First-principles data

| compound | space group | system | experiment | method | result |
|---|---|---|---|---|---|
| Na2VO3 | Pnma | - | - | r2SCAN+rVV10 | mass per unit volume 3.36 g/cm³; ΔE vs. competing phases 24 meV atom⁻¹; atomization energy per atom 4.99 eV/atom |
| CuCd24Zn7O32 | Cm | - | - | r2SCAN meta-GGA | mass per unit volume 6.46 g/cm³; ΔE vs. competing phases 75 meV atom⁻¹; atomization energy per atom 3.29 eV/atom |
| LaPd2Cu | I4/mmm | - | - | r2SCAN meta-GGA | mass per unit volume 9.27 g/cm³; ΔE vs. competing phases 186 meV atom⁻¹; atomization energy per atom 4.49 eV/atom; total DOS at the Fermi energy 0.29 per eV per atom |
| Zr7Pt10H | Cmce | no spin | - | r2SCAN meta-GGA | mass per unit volume 13.85 g/cm³; atomization energy per atom 6.60 eV/atom; total DOS at the Fermi energy 0.557 per eV per atom |
| Ga4GeC4 | P6_3mc | - | - | r2SCAN meta-GGA | mass per unit volume 6.01 g/cm³; ΔE vs. competing phases 463 meV atom⁻¹; atomization energy per atom 4.61 eV/atom |
| RbCu2Sb2 | C2/m | - | - | r2SCAN meta-GGA | mass per unit volume 5.75 g/cm³; ΔE vs. competing phases 31 meV atom⁻¹; atomization energy per atom 2.95 eV/atom; total DOS at the Fermi energy 0.27 per eV per atom |
| SrZnO2 | Pnma | - | - | r2SCAN+rVV10 | mass per unit volume 5.66 g/cm³; ΔE vs. competing phases -14 meV atom⁻¹; atomization energy per atom 4.71 eV/atom |
| LuZr5Ge4 | Amm2 | - | - | r2SCAN meta-GGA | mass per unit volume 7.68 g/cm³; ΔE vs. competing phases 36 meV atom⁻¹; atomization energy per atom 5.69 eV/atom; total DOS at the Fermi energy 0.73 per eV per atom |
| Ca2ZrO3 | Immm | - | - | r2SCAN meta-GGA | mass per unit volume 4.73 g/cm³; ΔE vs. competing phases 222 meV atom⁻¹; atomization energy per atom 5.96 eV/atom; total DOS at the Fermi energy 0.29 per eV per atom |
| NaNbS2 | P6_3/mmc | - | - | r2SCAN meta-GGA | mass per unit volume 4.18 g/cm³; ΔE vs. competing phases -53 meV atom⁻¹; atomization energy per atom 4.79 eV/atom |
| Ba3SiO | Pnma | - | - | r2SCAN+rVV10 | mass per unit volume 4.99 g/cm³; ΔE vs. competing phases -32 meV atom⁻¹; atomization energy per atom 4.32 eV/atom |
| NdAg6Zn6 | Immm | - | - | r2SCAN meta-GGA | mass per unit volume 8.95 g/cm³; ΔE vs. competing phases 8 meV atom⁻¹; total DOS at the Fermi energy 0.35 per eV per atom |
| Sr3Er2O5Cl2 | I4/mmm | - | - | r2SCAN meta-GGA | mass per unit volume 5.62 g/cm³; ΔE vs. competing phases 76 meV atom⁻¹ |
| Hg8Cd7MoTe8Se8 | P1 | - | - | r2SCAN+rVV10 | mass per unit volume 6.85 g/cm³; ΔE vs. competing phases 134 meV atom⁻¹; atomization energy per atom 2.28 eV/atom; total DOS at the Fermi energy 0.03 per eV per atom |
| CaTm2Te4 | P2/m | - | CaTm2Te4 (rhombohedral): density = 6.27 g/cm³ | r2SCAN+rVV10 | mass per unit volume 6.34 g/cm³; ΔE vs. competing phases 12 meV atom⁻¹ |
| calcite-type gallium orthoborate | - | - | - | r2SCAN+rVV10 | mass per unit volume 5.02 g/cm³; ΔE vs. competing phases -40 meV atom⁻¹; atomization energy per atom 5.98 eV/atom |